Computed values

gas-phase reaction ZnCl2 + H2S → ZnCl(SH) + HCl / PBE0-D3(BJ) (remark: not checked against measurements; the saddle lies below the separated products; the barrier from the reactants' complex may be much higher) / ΔH‡ (298 K), one step, relative to separated reactants: 15.4 kJ mol⁻¹ / ΔS^‡ of the elementary step at 298 K and 1 bar, vs. separated reactants: -124 J/(mol K)
gas-phase reaction HfBr4 + NH3 → HfBr3(NH2) + HBr / CCSD(T)//PBE0-D3(BJ) (remark: not checked against measurements; the barrier from the reactants' complex may be much higher) / ΔH‡ (298 K), one step, relative to separated reactants: 76.1 kJ mol⁻¹
the gas-phase abstraction TiBr4 + H → TiBr3 + HBr / PBE0-D3(BJ)//ωB97X-D3(BJ) (remark: the same calculation in ωB97M-V missed its lab check on activation energies) / activation enthalpy at 298 K relative to the separated reactants on the doublet surface: 9.1 kJ mol⁻¹
gas-phase addition reaction of MoO2Br2 with NH3 giving MoO(NH2)(OH)Br2 / CCSD(T)//ωB97X-D3(BJ) (remark: not checked against measurements; its basis overbinds saddles with such heavy atoms, so the barrier is probably too low) / activation enthalpy at 298 K relative to the separated reactants on the singlet surface: 104.4 kJ mol⁻¹
gas-phase reaction Ni(tmeda)Cl2 → Ni(CH3N(CH2)CH2CH2N(CH3)CH3)Cl + HCl, tmeda: tetramethylethylenediamine / CCSD(T)//PBE0-D3(BJ) (remark: the same calculation in ωB97M-V missed its lab check on main-group barriers; the saddle lies below the separated products; a bond opens before this saddle, over an unknown barrier) / activation enthalpy of an individual reaction step at 298 K: 214.1 kJ mol⁻¹
gas-phase abstraction Ni(dmap)2 + OH → Ni(CH3N(CH3)CH2CH(CH2)O)(dmap) + H2O, dmap: 1-dimethylamino-2-propoxide / ωB97M-V//ωB97X-D3(BJ) (remark: this method missed its lab check on activation energies) / activation enthalpy at 298 K relative to the separated reactants on the doublet surface: -19.7 kJ mol⁻¹
gas-phase protolysis Ti(N(CH3)2)4 + NH3 → Ti(N(CH3)2)3(NH2) + HN(CH3)2 / r2SCAN-D4//ωB97X-D3(BJ) (remark: the same calculation in ωB97M-V missed its lab check on activation energies) / activation enthalpy at 298 K relative to the separated reactants on the singlet surface: 41.8 kJ mol⁻¹
gas-phase reaction AsH2(nPr) → AsH3 + propene / r2SCAN-D4//PBE0-D3(BJ) (remark: not checked against measurements) / single-step barrier height in enthalpy at 298 K: 237.4 kJ mol⁻¹